We ran DFT (r2SCAN) on the (100) surface of Pt₃Si₂ (Cmcm) and found that its surface formation energy is 1.28 J/m^2.